formula & symmetry & theory & heat of formation [eV/atom] \\
\hline
LuTaSe4 & P-4m2 & revPBE & -0.77 \\